Simulation summary

hexagonal ZrTiInN in P-6m2, (0001) in-plane biaxial strain of -0.75%; DFT (PBE); volume: 16 Å³/atom
trigonal Cd3MgSe2Te2 in P3m1; SevenNet-l3i5+D3(BJ) (machine-learned potential) (remark: without LO-TO splitting); highest zone-center phonon frequency: 253 cm-1